First-principles data

MgHg<sub>2</sub>Hf<sub>3</sub>Ti<sub>3</sub>Ag<sub>3</sub> (Cmm2), ε_[010] = +1%, uniaxial by r²SCAN+SOC => density of states within about 0.4 eV of the Fermi level 0.555 states/eV per atom
CdMgSTe (I-4m2) by r²SCAN-L => density of states within about 0.2 eV of the Fermi level 0.063 states/eV per atom